When an In atom (bonded to 5 O at 2.10 to 2.18 Å) in In-Zn-O in the amorphous phase (In:Zn at. ratio 2:1) (defect-free, quenched sample 4) is calculated with r2SCAN meta-GGA (remark: such values missed their lab check, which had only other elements; a learned potential made the glass), the quadrupole coupling C_Q of ¹¹⁵In is -139 MHz and the field-gradient asymmetry η is 0.29. We ran r2SCAN meta-GGA on an In atom (bonded to 5 O; to 6 O without the defect; 2.19 Å from the defect) at an O vacancy (charge +2; the missing O was bonded to 3 In and 1 Zn; nearest metals In at 2.2 Å, Zn at 2.2 Å, In at 2.5 Å, In at 2.5 Å and Zn at 3.2 Å) in amorphous In-Zn oxide (In:Zn = 1:2) (remark: such values missed their lab check, which had only other elements; a learned potential made the glass; includes a lasting rearrangement of the glass; the sign means little, as η is near 1) and found that its quadrupole coupling C_Q of ¹¹⁵In is -254 MHz and its field-gradient asymmetry η is 0.92.